First-principles data

Ni<sub>2</sub>RhCr (No. 22) was studied in r2SCAN (remark: doubtful), where its reflectance at 589 nm equals 64.28 %, its refractive index at 589 nm equals 2.925, its extinction coefficient at 589 nm equals 4.165, its refractive index at 193 nm equals 0.859 and its extinction coefficient at 193 nm equals 2.157.

Within PBEsol, BiTeSe<sub>3</sub> (No. 11) (at 6 GPa) (remark: doubtful: it relaxed to a cell whose proportions differ from the given one's by over 8%) is found to have a reflectance at 589 nm of 60.56 %, a refractive index at 589 nm of 4.670, an extinction coefficient at 589 nm of 3.900, a refractive index at 193 nm of 1.089 and an extinction coefficient at 193 nm of 1.781.